First-principles data

paired Y_Hf and V_O at the 180° DW on (100) in o-HfO$_{2}$ (Pca2_1), tetragonal order retained and polar layers in registry across the DW, defect charge +1, sites (0.5, 0, 0.5) and (0.25, -0.25, 0.75) of the nonpolar reference cell, O site coordination 3, 1 pair/51 Å² of DW, DW propagation by intra-tetrahedral O displacement
functional: HSE06 on r²SCAN+rVV10 geometries
remark: not checked against measurements; the wall slides freely from some places; the fixed cell favours places midway through a step; depends on the cell's width; a well on the path isn't counted; uncorrected for its images' field, which can attract the wall
highest overall climb for the wall to pass the defect (easier direction): 0.787 eV
highest overall climb for the wall to pass the defect (harder direction): 0.914 eV